Computed values

Q: What does B3LYP-D4/C-PCM with 12 explicit outer waters give for aqueous-phase [NiF$_{2}$(H$_{2}$O)$_{4}$]+ (oct., spin mult. 2)?
A: The average nickel–fluorine bond length is 1.823 angstrom, the average Ni–OH₂ bond length is 2.008 angstrom, the number of hydrogen bonds accepted from the solute by outer-shell water molecules is 7 and the H-bond count with outer waters (solute as acceptor) is 2.